Formula & Case & Theory & Remark & E_reaction (passivation, F₂ reservoir) at EF = E_midgap of amorphous InGaZnO₄, negative for exothermic [eV] & Reaction energy of passivation by HF with release of 1/2 H₂, Fermi level at midgap of amorphous InGaZnO₄ (negative = exothermic) [eV] \\
\hline
oxygen-vacancy–fluorine complex near the interface of an amorphous SiO₂ film on amorphous InGaZnO₄ & at a depth of 5.6 Å in amorphous SiO₂ from interface 1 & HSE & one site in one model; not checked against measurements & -4.01 & -1.10 \\